r2SCAN predicts that Tl1 Tm1 (111) [Pm3̄m] (Tl-terminated, with Tm beneath) has an E_vac − EF of 4.11 eV.
r2SCAN predicts that B3 Co1 W3 (130) [Cmcm] (terminated by 2 B, with W₂B beneath) has an E_vac − EF of 4.88 eV.
r2SCAN gives La1 Rh1 Si2 (010) [Cmcm] (terminated by a half-occupied layer of La, with Rh beneath) an E_vac − EF of 2.44 eV.
r2SCAN gives Cd2 Tm1 (0001) [P6/mmm] (terminated by 2 Cd, with Tm beneath) an E_vac − EF of 4.19 eV.
r2SCAN predicts that Ga1 Ni2 Y2 (101) [Immm] (Ga-terminated, with Y beneath) has an E_vac − EF of 3.65 eV.
r2SCAN predicts that Co1 Dy2 Ga8 (001) [P4/mmm] (DyGa-terminated, with 2 Ga beneath) has an E_vac − EF of 3.48 eV.
r2SCAN predicts that C1 N7 Ta8 (100) [Fm3̄m] (Ta₄CN₃-terminated, with Ta₄N₄ beneath) has an E_vac − EF of 3.12 eV.
r2SCAN+rVV10 predicts that the (110) surface of La2PS [P4/mmm] (ending in La2PS over La2PS) has an E_vac − EF of 2.59 eV.
r2SCAN gives Ag1 Ba1 Zn1 (0001) [P6̄m2] (AgZn-terminated, with Ba beneath) an E_vac − EF of 3.81 eV.
r2SCAN gives Co1 Ga5 Y1 (001) [P4/mmm] (terminated by 2 Ga, with Co beneath) an E_vac − EF of 4.20 eV.
r2SCAN predicts that Ba1 Ga1 Ru1 Zn2 (100) [P4/mmm] (BaZn-terminated, with RuZnGa beneath) has an E_vac − EF of 3.10 eV.
r2SCAN predicts that the (112) surface of Ba5Sn3 [I4/mcm] (ending in Ba over 2 Ba) has an E_vac − EF of 2.19 eV.